Crystal & Space group & System & Method & Remark & Result \\
\hline
AlAuSc & P$\bar{6}$2c & +1.6% biaxial strain in the (10-10) plane & r2SCAN meta-GGA & doubtful: the k-mesh, or the interpolation on it, may be too coarse & energy relative to the unstrained cell 5.354 meV/atom \\
Bi$_4$Au$_3$AgO$_8$ & R$\bar{3}$m & - & DFT (PBEsol) & - & electron effective mass 0.41 m_e \\